formula  symmetry  system  theory  remark  result  expt.
Zr3SeTe5  P3m1  +1.6% biaxial strain in the (0001) plane  DFT-LDA  -  average DOS within approximately ±0.2 eV of the Fermi level 0.279 states/eV per atom  -
IrVSb  F4̄3m  at 2.5 GPa  LDA (VWN)  -  theoretical energy gap 0.00 eV  -
ZnCuIr₂  P4mm  -  vdW-DF2  -  Debye temperature from elastic constants 277.0 K  -
Ga₅PAsSb₃  R3m  +0.5% uniaxial strain along [11-20]  PET-OMat-S (machine-learned potential)  -  min. optical phonon freq. at Γ (imag. as negative) 34.23 cm^-1  -
Mg₂BaN₂  P3̄m1  -  r2SCAN meta-GGA  -  min. optical phonon freq. at Γ (imag. as negative) 83.05 cm^-1; directionally averaged lattice thermal conductivity κL at 300 K 5.667 W m⁻¹ K⁻¹; κL (⊥ c, 300 K) 6.646 W m⁻¹ K⁻¹; lattice thermal conductivity parallel to c (300 K) 3.709 W m⁻¹ K⁻¹; average κL at 300 K (isotopically pure) 5.732 W m⁻¹ K⁻¹  -
BiScSe  I4/mmm  -  SOGGA11  -  elastic stiffness constant C44 14.07 GPa; Poisson's ratio (Voigt–Reuss–Hill average) 0.326; longitudinal wave velocity of the polycrystalline aggregate 3.727 km/s; S-wave velocity of the polycrystalline material 1.894 km/s; Debye temperature from elastic constants 216.8 K  -
Sn₈Au₂NiCo  I4/mmm  -  r²SCAN+rVV10  -  theoretical energy gap 0.00 eV  -
CdS  P63mc  at 3 GPa  DFT (PBEsol)  -  theoretical energy gap 1.11 eV  CdS (phase not stated) at ambient pressure: band gap = 2.4 eV (bulk crystal)
Mn₂Ba₃S₆  I4/mmm  -  r2SCAN meta-GGA  -  min. optical phonon freq. at Γ (imag. as negative) 44.89 cm^-1  -
Co₄Mg₃Si₄  I4̄3m  -  MS-B86bl  -  theoretical energy gap 0.00 eV  -
PbSn5Te6  C2/m  -  HSE06 hybrid DFT  doubtful  average electron effective mass 0.12 mₑ  -
WPt2  Immm  -2.25% uniaxial strain along [100]  DFT (PBEsol)  -  average DOS within approximately ±0.2 eV of the Fermi level 0.538 states/eV per atom; Fermi velocity averaged over the Fermi surface 5.908 10⁵ m/s; σ_uniaxial (tensile > 0) -11.01 GPa  -
rhombohedral potassium metaniobate  R3m  +1.5% uniaxial strain along [1-100]  WC  -  theoretical energy gap 2.03 eV  -
D022 VNi3  I4/mmm  +2.25% shear strain between [100] and [001]  r²SCAN+rVV10  -  average DOS within approximately ±0.2 eV of the Fermi level 0.608 states/eV per atom; Fermi velocity averaged over the Fermi surface 2.933 10⁵ m/s; energy difference ΔE with respect to the unstrained lattice 2.667 meV atom⁻¹; shear stress 3.525 GPa  -
Sc₃Sb₂Se  P3̄m1  on the lattice of Y3Sb2Se  HSE12s+SOC  -  theoretical energy gap 0.00 eV  -
AgCaSeCl  R3̄m  +3% biaxial strain in the (0001) plane, other dimensions held  DFT-LDA  -  theoretical minimum direct band gap 1.356 eV  -
AlGa₂InO₆  R3̄  -  GW (G0W0@HSE06)  -  theoretical energy gap 5.30 eV  -
Ca2CoNiIn4  Amm2  -  MACE-MPA-0 (machine-learned potential)  -  min. optical phonon freq. at Γ (imag. as negative) 67.30 cm^-1  -
Ag₂BeGeTe₃Se  P1  -1.5% biaxial strain in the (001) plane  HSE06 hybrid DFT  -  theoretical minimum direct band gap 1.374 eV; energy difference ΔE with respect to the unstrained lattice 2.246 meV atom⁻¹; mean in-plane stress σ∥ (positive = tensile) -0.888 GPa  -
AgPt₂Ta  P4/mmm  on the lattice of HfPt2Ag  r2SCAN meta-GGA  -  theoretical energy gap 0.00 eV  -
SnPb₂S₂Te  P3̄m1  at 2 GPa  HSE06 hybrid DFT  -  theoretical energy gap 0.45 eV  -
Na2YSbO4  P2/m  -  optB86b-vdW  -  directional harmonic mean hole mass ⟨1/mh*⟩⁻¹ 1.001 mₑ  -
ZnHg₂CdTe₄  P3m1  -  PET-OMat-S+D3(BJ) (machine-learned potential)  -  atomic volume 33.3 Å3/atom  -
RbLiTeI6  P312  -  HISS  -  atomic volume 46.0 Å3/atom  -